First-principles data

Ba$_4$Cu$_2$S$_5$O (C2/m, #12) was studied in SevenNet-0 (machine-learned potential), where its formation energy per atom equals -1.51 eV atom⁻¹.

Ag$_2$ZnSnS$_3$Te (Cm, #8) was studied in MS2 (remark: doubtful: it includes the strain energy of another functional's geometry), where its formation energy per atom equals -0.27 eV atom⁻¹.

Ta$_2$In$_3$ (P4/m, #83) was studied in PBEsol, where its formation energy per atom equals 0.23 eV atom⁻¹.

Within r2SCAN, TaTiIr10 (Pmmm) is found to have a formation energy per atom of -0.48 eV atom⁻¹.